Simulation summary

bilayer of α-In2Se3 (fourfold side up) on α-In2Se3 (fourfold side down) midway between AbBcA BaCcB and AbBcA CbAaC stacking, stacking written from the bottom layer up, anion sites capitalized, field-effect doping with two symmetric gates, 300 K electronic temperature, no relaxation upon doping
functional: rev-vdW-DF2 with spin-orbit coupling
remark: not checked against measurements
electronic free energy relative to AbBcA BaCcB stacking with 3×10¹³ holes per cm²: 24.35 meV per unit cell
electronic free energy relative to AbBcA BaCcB stacking with 1×10¹³ holes per cm²: 24.21 meV per unit cell
electronic free energy relative to AbBcA BaCcB stacking with 0.3×10¹³ holes per cm²: 24.08 meV per unit cell
electronic free energy relative to AbBcA BaCcB stacking with no carriers: 24.02 meV per unit cell
electronic free energy relative to AbBcA BaCcB stacking with 0.3×10¹³ electrons per cm²: 24.04 meV per unit cell
electronic free energy relative to AbBcA BaCcB stacking with 1×10¹³ electrons per cm²: 24.01 meV per unit cell